DFT results

When an O vacancy holding one H (charge 0; as H on metal; the missing O was bonded to 1 In, 1 Ga and 1 Zn; nearest metals Zn at 1.7 Å, In at 2.1 Å, Ga at 2.5 Å, Zn at 3.2 Å and Zn at 3.5 Å) in amorphous InGaZnO4 cooled from the melt at 270 K/ps is calculated with LAK on r²SCAN geometries (remark: not checked against measurements; a learned potential made the glass; this form is never the stable one in HSE06), the second-moment width √M_2 of the full In, Ga and H ESR hyperfine envelope is 103.3 mT, the overall ESR hyperfine broadening from In, Ga and H nuclei (standard deviation σ, single dominant nucleus excluded) is 8.6 mT and the spin-density participation ratio normalised to a cell of about 170 atoms is 0.046.